First-principles data

rhombohedral CuCo₃Pd₂Se₈ (space group R3m) by r²SCAN => mean atomic volume 18.6 A^3/atom
MnO3Cl (space group Cmc21) by r²SCAN+rVV10 => mean atomic volume 16.4 A^3/atom